Calculations on orthorhombic Tl2UO4 in #64 with r²SCAN+rVV10 yield a crystallographic density Dx of 9.06 g/cc, a decomposition energy ΔEd (compound minus competing phases) of -5 meV per atom and an E_coh of 5.44 eV atom⁻¹. With r²SCAN+U, we obtain for La2FeAlO6 in R-3 a crystallographic density Dx of 6.55 g/cc and a decomposition energy ΔEd (compound minus competing phases) of 21 meV per atom. Calculations on antifluorite Na2O with r²SCAN+rVV10 yield a crystallographic density Dx of 2.53 g/cc, a decomposition energy ΔEd (compound minus competing phases) of -402 meV per atom and an E_coh of 3.11 eV atom⁻¹. Experimentally, Na2O (Fm-3m) has a density of 2.39 g/cm³ (fluorite, X-ray) and a cohesive energy of 210.8 kcal/mol (atomization energy per formula unit). Calculations on ScPt5Ge in P4/mmm with r²SCAN yield a crystallographic density Dx of 15.93 g/cc, a decomposition energy ΔEd (compound minus competing phases) of 133 meV per atom, an E_coh of 5.91 eV atom⁻¹ and a N(EF) of 0.32 per eV per atom.